Computed values

Sn(100) in contact with Ta$_2$Si(112) by r2SCAN+rVV10 => work of separation 2.37 J/m², work of adhesion (at most twice the metal's surface energy) 1.19 J/m², contact angle 0 degrees, spacing 1.75 Å
Pmc2$_1$ ScAlN$_2$(100) [wurtzite (11-20)] on a P$\bar{4}$m2 HgCdTe$_2$(100) [zincblende (110)] substrate by r2SCAN+rVV10 => work of separation 0.75 J/m², shortest distance across 2.17 Å, interface dipole -1.81 eV
TiAl(101) on NiSi2(110) (fluorite structure) by r2SCAN+rVV10 (remark: this method failed its lab check) => work of separation 3.24 J/m², work of adhesion (at most twice the metal's surface energy) 3.24 J/m², contact angle 54 degrees
P6/mmm NbAu$_2$(11$\bar{2}$0) on a Fm$\bar{3}$m Co$_2$MnSi(110) substrate by r2SCAN+rVV10 => work of separation 3.99 J/m², shortest distance across 2.62 Å, contact potential 0.40 eV
Fm$\bar{3}$m ZrO$_2$(111) on an Immm Sr$_2$PdO$_3$(001) substrate by r2SCAN+rVV10 => work of separation 0.99 J/m², shortest distance across 2.00 Å, interface dipole 2.30 eV
P4$_2$/nmc ZrO$_2$(001) on a Pna2$_1$ ZnSiN$_2$(010) substrate by r2SCAN+rVV10 => work of separation 3.22 J/m², shortest distance across 1.65 Å, interface dipole -0.05 eV
P2$_1$2$_1$2$_1$ ZnO$_2$H$_2$(010) on a P$\bar{3}$m1 HfS$_2$(0001) substrate by r2SCAN+rVV10 => work of separation 0.31 J/m², shortest distance across 2.63 Å, interface dipole 0.73 eV
P$\bar{6}$m2 NbN(10$\bar{1}$0) on a Fm$\bar{3}$m HfO$_2$(111) substrate by r2SCAN+rVV10 (remark: this method failed a lab check: work of separation) => work of separation 1.69 J/m²
R$\bar{3}$m Bi$_3$Se$_4$(0001) on a C2/c Bi$_2$Se$_3$O$_{10}$(110) substrate by r2SCAN+rVV10 (remark: this method failed a lab check: work of separation) => work of separation 0.17 J/m²
P2$_1$/c La$_2$Si$_2$O$_7$(011) on an I$\bar{4}$2m Ag$_2$ZnSnS$_4$(001) substrate by r2SCAN+rVV10 => work of separation 0.96 J/m², shortest distance across 2.31 Å, interface dipole -2.03 eV
Fm-3m CaS(100) on C2/m Sb2AsS2(20-1) by r2SCAN+rVV10 => work of separation 0.40 J/m², shortest distance across 3.11 Å, interface dipole -0.47 eV
tetragonal copper zinc germanium sulfide (110)/monoclinic LSO(201̄) stack by r2SCAN+rVV10 => work of separation 0.78 J/m², shortest distance across 1.86 Å, interface dipole 1.06 eV
Al(111) in contact with Mo$_2$N(100) by r2SCAN+rVV10 (remark: this method failed its lab check) => work of separation 2.66 J/m², work of adhesion (at most twice the metal's surface energy) 2.06 J/m², contact angle 0 degrees
I41/amd ZrSiO4(110) on Pnma Ca2Ge(100) by r2SCAN+rVV10 => work of separation 0.84 J/m², shortest distance across 2.24 Å, interface dipole 1.28 eV
P$\bar{3}$m1 SnSe$_2$(0001) on a C2/c LuNbO$_4$(010) substrate by r2SCAN+rVV10 => work of separation 0.32 J/m², shortest distance across 3.13 Å, interface dipole -0.26 eV
Fm$\bar{3}$m TaC(100) on a P2$_1$/m ZrSe$_3$(001) substrate by r2SCAN+rVV10 (remark: this method failed a lab check: work of separation) => work of separation 0.90 J/m²
P4$_2$/mnm TiO$_2$(110) on a Cccm SrGa$_2$Te$_4$(010) substrate by r2SCAN+rVV10 => work of separation 0.43 J/m², shortest distance across 2.49 Å, interface dipole 0.95 eV
P-31m CdAs2O6(10-10) on Fm-3m SrF2(111) by r2SCAN+rVV10 => work of separation 0.67 J/m², shortest distance across 1.97 Å, interface dipole 1.18 eV
Fm-3m HfN(100) on P63mc BeO(11-20) by r2SCAN+rVV10 (remark: this method failed a lab check: work of separation) => work of separation 2.67 J/m²
P$\bar{3}$m1 CaCd$_2$Sb$_2$(0001) on a P6$_3$/mmc BaAgP(0001) substrate by r2SCAN+rVV10 => work of separation 1.14 J/m², shortest distance across 2.60 Å, interface dipole 1.62 eV
TiN(001) in contact with baddeleyite-type ZrO$_2$($\bar{1}$11) by r2SCAN+rVV10 (remark: this method failed a lab check: a work of adhesion's change between two substrates) => work of separation 1.52 J/m², work of adhesion (at most twice the metal's surface energy) 1.52 J/m², contact angle 98 degrees
Fm-3m ThSe(100) on P4/mmm TaRu(101) by r2SCAN+rVV10 => work of separation 2.31 J/m², shortest distance across 2.67 Å, contact potential -2.05 eV
Cmcm BaPd(010) on I4/mcm Co2B(110) by r2SCAN+rVV10 => work of separation 1.88 J/m², shortest distance across 2.48 Å, contact potential -2.70 eV
P6/mmm LaCu2(10-11) on P213 CoSi(100) by r2SCAN+rVV10 => work of separation 2.82 J/m², shortest distance across 2.25 Å, contact potential -1.46 eV
F-43m CdSe(110) on I-42d ZnSnAs2(110) by r2SCAN+rVV10 => work of separation 1.21 J/m², shortest distance across 2.46 Å, interface dipole 0.10 eV
F$\bar{4}$3m BeS(110) on an I$\bar{4}$2d ZnCN$_2$(110) substrate by r2SCAN+rVV10 => work of separation 0.70 J/m², shortest distance across 1.70 Å, interface dipole 0.39 eV
Pmc2$_1$ AlGaN$_2$(010) [wurtzite (10-10)] on an I$\bar{4}$2d AgGaSe$_2$(103) substrate by r2SCAN+rVV10 => work of separation 1.39 J/m², shortest distance across 1.91 Å, interface dipole -0.55 eV
Pnma GeSe(001) on a Fd$\bar{3}$m La$_2$Zr$_2$O$_7$(110) substrate by r2SCAN+rVV10 => work of separation 0.65 J/m², shortest distance across 1.87 Å, interface dipole 1.47 eV
C2/c Ba$_2$ZnO$_3$(001) on a R$\bar{3}$m CaCN$_2$(01$\bar{1}$2) substrate by r2SCAN+rVV10 => work of separation 1.02 J/m², shortest distance across 2.19 Å, interface dipole -0.61 eV
trigonal CaCd₂P₂(0001)/rhombohedral barium hexafluorostannate (112̄0) stack by r2SCAN+rVV10 => work of separation 0.32 J/m², shortest distance across 2.47 Å, interface dipole 0.06 eV
Cmcm Sr$_3$Sn$_2$O$_7$(100) on a P4mm PbTiO$_3$(100) substrate by r2SCAN+rVV10 => work of separation 2.95 J/m², shortest distance across 1.92 Å, interface dipole -2.21 eV
Fd$\bar{3}$m Ag$_2$MoO$_4$(111) on a R$\bar{3}$m NaLuS$_2$(0001) substrate by r2SCAN+rVV10 => work of separation 1.53 J/m², shortest distance across 2.30 Å, interface dipole 2.68 eV